Formula; System; Theory; Remark; log₁₀ of the second-order rate constant (cm³ molecule⁻¹ s⁻¹) in the infinite-pressure limit at 100 °C; log₁₀ of the second-order rate constant (cm³ molecule⁻¹ s⁻¹) in the infinite-pressure limit at 200 °C; log₁₀ of the second-order rate constant (cm³ molecule⁻¹ s⁻¹) in the infinite-pressure limit at 300 °C; log₁₀ of the second-order rate constant (cm³ molecule⁻¹ s⁻¹) in the infinite-pressure limit at 400 °C
gas-phase abstraction reaction of InF3 with CH3 to give InF2 and CH3F; -; transition-state theory with Eckart tunneling on PBE0-D3(BJ)//ωB97X-D3(BJ); -; -17.9; -16.6; -15.8; -15.1
the gas-phase reaction Ti(N(CH3)2)4 + Si(NH2)4 → Ti(NHSi(NH2)3)(N(CH3)2)3 + HN(CH3)2; "second reactant: a molecular model of an amino group; surface modeled: silicon nitride"; transition-state theory with Eckart tunneling on ωB97M-V//ωB97X-D3(BJ); "not checked against measurements; another of the model's groups binds in the highest saddle, which may lie too low"; -22.3; -21.2; -20.4; -19.8
addition OsO4(g) + HCl(g) → OsO3(OH)Cl(g); -; transition-state theory with Eckart tunneling on r2SCAN-D4//ωB97X-D3(BJ); "not checked against measurements; may be far slower at low pressure"; -22.4; -20.3; -18.9; -17.9
silylation channel of the gas-phase MoF5 + SiH4 reaction leading to Mo(SiH3)F4 + HF; -; transition-state theory with Eckart tunneling on PBE0-D3(BJ)//ωB97X-D3(BJ); not checked against measurements; -30.8; -27.1; -24.6; -22.9
silylation channel of the gas-phase RhCl(PF3)2 + SiH4 reaction leading to Rh(SiH3)(PF3)2 + HCl; -; transition-state theory with Eckart tunneling on r2SCAN-D4//ωB97X-D3(BJ); not checked against measurements; -15.8; -14.3; -13.6; -13.3
abstraction reaction CrO2Cl2 + H → CrO2Cl + HCl in the gas phase; -; transition-state theory with Eckart tunneling on CCSD(T)//ωB97X-D3(BJ); "not checked against measurements; its basis overbinds saddles with such heavy atoms, so the barrier is probably too low"; -13.6; -12.9; -12.4; -12.1
addition MoOCl4(g) + HI(g) → Mo(OH)Cl4I(g); -; transition-state theory with Eckart tunneling on PBE0-D3(BJ)//ωB97X-D3(BJ); "not checked against measurements; may be far slower at low pressure"; -26.4; -23.8; -22.0; -20.7
gas-phase formation of SiH2ClN(CH3)2 and BHCl2 from SiH3N(CH3)2 and BCl3 via ligand exchange; -; transition-state theory with Eckart tunneling on PBE0-D3(BJ)//ωB97X-D3(BJ); not checked against measurements; -19.9; -18.9; -18.2; -17.8